Computed values

RPBE ΔSCF on r2SCAN+rVV10 geometries gives a C atom (bonded to 2 F and C, and to Ir of the surface) of intact adsorbed hexafluorobutadiene on p(2×2)-O/Ir(111) (0.25 ML, fcc hollow) (surface coverage 0.98 nm⁻²) (remark: not checked against measurements; at best metastable, as a reacted form is lower; a bond of the surface opens) an E<sub>B</sub>(C 1s) + Φ(adsorbate-free surface) − E<sub>B</sub>(C 1s, C bonded to 2 F and C in C<sub>4</sub>F<sub>6</sub> gas) of -2.68 eV.

r2SCAN ΔSCF on r2SCAN+rVV10 geometries predicts that a C atom (in a molecule with no bond to the surface; bonded to 3 H and Si; one of 3 alike) of intact adsorbed trimethyl(pyrrolidino)silane on amorphous SiO<sub>2</sub> surface with OH at an areal density of 4.1 nm⁻² (surface coverage 0.69 nm⁻²) (remark: not checked against measurements; one small patch, and a learned potential made the glass; the surface is metastable, as it has a lower form; at best metastable, as a reacted form is lower) has a core-level C 1s binding-energy shift (relative to C bonded to 3 H and Si in gaseous SiMe3(NC4H8)) of 0.52 eV, an initial-state part of the C 1s shift (relative to C bonded to 3 H and Si in gaseous SiMe3(NC4H8)) of 1.03 eV and a final-state (screening) part of the C 1s shift (relative to C bonded to 3 H and Si in gaseous SiMe3(NC4H8)) of -0.51 eV.

r2SCAN ΔSCF on r2SCAN+rVV10 geometries gives a C atom (bonded to 3 H and O; one of 4 alike) of intact adsorbed Hf(OMe)4 on clean TiN(100) (surface coverage 0.86 nm⁻²) (remark: not checked against measurements) a core-level C 1s binding-energy shift (relative to C bonded to 3 H and O in gaseous Hf(OMe)4, after adding the adsorbate-free surface's work function) of -1.93 eV, an initial-state part of the C 1s shift (relative to C bonded to 3 H and O in gaseous Hf(OMe)4, after adding the adsorbate-free surface's work function) of 0.31 eV and a final-state (screening) part of the C 1s shift (relative to C bonded to 3 H and O in gaseous Hf(OMe)4, after adding the adsorbate-free surface's work function) of -2.24 eV.

HSE06 ΔSCF on r2SCAN+rVV10 geometries predicts that a C atom (in CO; bonded to O, and to 2 Si of the surface) of reacted CO (inserted into a surface Si-Si bond) on H–Si(100)(2×1) with one Si–H bond per dimer atom (surface coverage 0.85 nm⁻²) (remark: not checked against measurements; other products may be lower; less sure, as electrons probably drifted into a level that the hole pulls down) has a ΔE<sub>B</sub>(C 1s) relative to O-bonded C in CO gas of -6.10 eV.